Computed values

Hf$_{4}$S$_{7}$Se [No. 156]; PET-MAD-S 1.6+D3(BJ) (machine-learned potential); bulk modulus 36 GPa
GeSn3O8 [C2/m]; DFT (r2SCAN); bulk modulus 215 GPa
La$_{2}$NiAlO$_{6}$ [No. 123]; CHGNet 0.3.0 (machine-learned potential); bulk modulus 152 GPa
PtCuAl [Imma]; EAM (force field) (remark: doubtful: it relaxed to a cell whose proportions differ from the given one's by over 8%); bulk modulus 126 GPa
Nb$_{2}$BO [No. 166]; MACE-MPA-0 (machine-learned potential); bulk modulus 237 GPa
Ba3CdF8 [Pm-3m]; PET-MAD-S 1.6 (machine-learned potential); bulk modulus 67 GPa
SrMg$_{2}$N$_{2}$ [No. 99]; DFT (PBEsol); bulk modulus 77 GPa
Ga$_{3}$P$_{2}$Sb [No. 156], in the In$_{3}$P$_{2}$Sb lattice; DFT (PBEsol); bulk modulus 19 GPa
Lu$_{4}$PN$_{3}$ [No. 221]; DFT (PBE) (remark: doubtful); bulk modulus 137 GPa
Si$_{7}$C$_{3}$ [No. 160]; MEAM (force field) (remark: doubtful: it relaxed to a cell whose proportions differ from the given one's by over 8%); bulk modulus 127 GPa
HfZrSnS$_{6}$ [No. 156]; SevenNet-0 (machine-learned potential); bulk modulus 89 GPa
GaAlNP [Pm]; PET-OMat-S (machine-learned potential); bulk modulus 102 GPa
Ti$_{3}$SnC$_{4}$ [No. 215]; PET-OMat-S (machine-learned potential); bulk modulus 144 GPa
Hf$_{3}$Sb$_{2}$S$_{3}$ [No. 189]; PET-OMAD-S (machine-learned potential); bulk modulus 94 GPa
simple cubic arsenic; PET-MAD-S 1.6 (machine-learned potential); bulk modulus 73 GPa [measured: As (R-3m): bulk modulus 59 GPa]
W2S3Te [Pmc21]; PBE+D3(BJ); bulk modulus 59 GPa